With HSE06 on r2SCAN geometries, we obtain for an O atom (neighbours Ga at 1.83 Å (which has 4 O), Ga at 1.85 Å (4 O), In at 2.30 Å (3 O); 2.96 Å from the defect) at an O vacancy holding one H (charge -1; as H on metal; the missing O was bonded to 2 In and 1 Zn; nearest metals In at 1.9 Å, In at 2.0 Å, In at 2.6 Å, Ga at 3.2 Å and Ga at 3.3 Å) in amorphous InGaZnO4 (cooled at 270 K/ps) (remark: such values missed their lab check; a learned potential made the glass; metals trap two of the electrons, and in HSE06 such forms are almost never as stable as charge +1; includes a lasting rearrangement of the glass) a nuclear quadrupole coupling constant C_Q of ¹⁷O of 5.73 MHz and a quadrupole asymmetry parameter η of 0.67.

With transition-state theory on r2SCAN+rVV10 (no better than guessing on published processes), we obtain for the initial uptake of tricarbonyl(2,3-dimethylbutadiene)ruthenium after the inhibitor bis(dimethylamino)dimethylsilane (100 Pa; a layer with a one-molecule gap in each cell wherever it stays) on bare TiN(100) substrate compared with an amorphous Si3N4 substrate exposing 4.3 NH2 and 4.3 NH sites per nm² (precursor partial pressure 10 Pa) (remark: this method missed its lab check on sticking probabilities; first steps on ideal surfaces, not a film's selectivity; one patch of a glass that a learned potential made; the limits are for a further step that takes 1 s or no time; the slab has a lower form; this approach missed its lab check on selectivity; uptake on TiN(100) is rough) a lower limit of log10 of the uptake rate on TiN(100) over that on Si3N4 at 150 °C of -7.6, a lower limit of log10 of the uptake rate on TiN(100) over that on Si3N4 at 250 °C of -6.7, an upper limit of log10 of the uptake rate on TiN(100) over that on Si3N4 at 150 °C of 17.0 and an upper limit of log10 of the uptake rate on TiN(100) over that on Si3N4 at 250 °C of 14.6.

Calculations on adsorbed Cl atoms on the Si-terminated IrSi(011) facet (b < a < c setting) (A = 1.57 nm²) with rev-vdW-DF2 (remark: not checked against measurements; the surface itself rearranges; may be far too high, as forms that rebuild the surface were set aside) yield an average formation energy per adsorbate at a coverage of 12.7 nm⁻², relative to gas-phase Cl2 of -1.23 eV and an average formation energy per adsorbate at a coverage of 13.3 nm⁻², relative to gas-phase Cl2 of -1.14 eV.

With r2SCAN-D4//ωB97X-D3(BJ), we obtain for the gas-phase reaction CH3CH2SH + Si(OCH3)(OSiH3)3 → Si(OH)(OSiH3)3 + CH3CH2SCH3 (second reactant: a molecular model of a methoxy group; surface modeled: silica) (remark: not checked against measurements) a molar reaction enthalpy ΔrH at T = 298 K of -44.7 kJ mol⁻¹.

Calculations on a Si dopant on a B site in cubic BN [F-43m, no. 216] (q = +1, no scattering by free electrons or holes) with HSE06 (partly with r2SCAN force constants) + T-matrix and Boltzmann transport (remark: the same calculation in r2SCAN missed its lab check on dopants that give free carriers; the defect's scattering is probably a little low) yield a lattice contribution to the thermal conductivity at 300 K with 1 × 10¹⁷ defects per cm³ of 904 W m⁻¹ K⁻¹, a phononic thermal conductivity at 300 K with 1 × 10¹⁸ defects per cubic centimeter of 893 W m⁻¹ K⁻¹, a lattice thermal conductivity at 300 K for a defect concentration of 1 × 10¹⁹ cm⁻³ of 813 W m⁻¹ K⁻¹, a lattice thermal conductivity (LTC) with 1 × 10^20 defects/cm^3 at T = 300 K of 550 W m⁻¹ K⁻¹ and a lattice part of the thermal conductivity at 300 K with 1 × 10²¹ defects per cm³ of 257 W m⁻¹ K⁻¹.

Calculations on Si–O bond cleavage in SiF3-OSi(OSiH3)3 (a cluster model of SiO2) by F⁻ in aqueous solution (associative pathway, 3 additional explicit waters, etchant concentration 1 mol/L) with ωB97M-V/SMD//B3LYP-D4 (remark: this method missed its lab check; no saddle was found, so a constrained structure stands in for it) yield an electronic energy of the first saddle point (Si–F bond formation) measured from the separated reactants of -40.2 kJ mol⁻¹.

Calculations on the gas-phase reaction Pd(dmp)2 → Pd(dmp) + dmp (dmp: 3-dimethylaminopropyl) with r2SCAN-D4//PBE0-D3(BJ) (remark: not checked against measurements) yield a reaction enthalpy for bond cleavage at 298 K of 332.9 kJ mol⁻¹.

With HSE06 ΔSCF, we obtain for an added O atom (bonded to 1 H at 0.97 Å, 1 Ga at 1.93 Å and 1 In at 2.45 Å; 2.9 Å into the In0.5Ga0.5As from the interface) at O on As's site with added H (charge +2; 3.0 Å into the In0.5Ga0.5As from the interface) in a stack of overlayer of Al2O3 on (001)-oriented In0.5Ga0.5As terminated by arsenic atoms (remark: atoms' shifts narrowly missed their lab check; one small model of the interface; the alloy is an ordered stand-in; includes this model's interface dipole) an O 1s core-electron binding energy shift (ΔCEBE), zeroed at the interior average of the amorphous Al2O3 film without the defect of -0.41 eV.